{"formula": "RbGeCl2F", "sg": "P21/m", "xc": "r2SCAN+rVV10", "highest vibration at Γ, without the longitudinal shift [cm⁻¹]": 540, "strongest Raman line between 120 and 400 cm⁻¹ [cm⁻¹]": 289, "scattering efficiency of the strongest Raman line between 120 and 400 cm⁻¹ [10⁻⁹ per cm and steradian]": 101.8, "scattering efficiency of all the Raman lines between 120 and 400 cm⁻¹, longitudinal ones aside [10⁻⁹ per cm and steradian]": 213.6, "share of the strongest Raman line between 120 and 400 cm⁻¹ in the spectrum's area [%]": 27}